r²SCAN run on wurtzite BN finished: hole eff. mass (ab plane) = 0.81 m₀, hole effective mass along c = 1.3 m₀